Computed values

* GaAuTe3 (0 1 0) surface (P-1), 6.4 Å film: GGA-PBEsol electron affinity 4.30 eV
* Ba2H3I (11-20) surface (P-3m1), 8.9 Å film: r²SCAN electron affinity 0.98 eV
* HfCu2S3 (0 1 0) surface (P2_1/m), 9.1 Å film: optB88-vdW electron affinity 4.92 eV
* KCNS, (010) thin film, about 13 Å thick: GGA-PBEsol electron affinity 1.89 eV
* InAgP2Se6 (P-31c), 2D sheet, 1 layer: DFT-LDA electron affinity 4.75 eV
* PtSSe (C2/m), sheet, 4 layers: r²SCAN electron affinity 4.78 eV
* Zn2PbCs2S4 (0 1 0) surface (C2/m), 8.1 Å film: r²SCAN electron affinity 2.08 eV
* CdMgS2 (11-20) surface (R3m), 4.1 Å film: TASK electron affinity 2.29 eV
* Ga5InTe4S2 (Cm), 2D sheet, 3 layers: BEEF-vdW (remark: doubtful) electron affinity 4.43 eV
* Pb4SrSe5 (0 1 0) surface (Immm), 6.1 Å film: HSEsol electron affinity 2.95 eV
* SnSr2O4 (1 1 0) surface (Cmce), 7.8 Å film: HSE electron affinity 1.94 eV
* BaO6Cl2 (0 1 0) surface (Fdd2), 6.7 Å film: GGA-PBEsol electron affinity 2.01 eV